Calculated properties

| Crystal | Symmetry | System | Method | Electron affinity [eV] |
|---|---|---|---|---|
| ordered KCl0.6Br0.4(100) surface | C2/m | 13.3 Å thick layer | DFT (r2SCAN) | 2.12 |